DFT results

Q: What does r2SCAN give for In2SiO5 (space group #15)?
A: The calculated band gap is 2.47 eV.

Q: What does r²SCAN+U give for MoBa2O5 (space group #62)?
A: The volume per atom is 15.3 Å3/atom.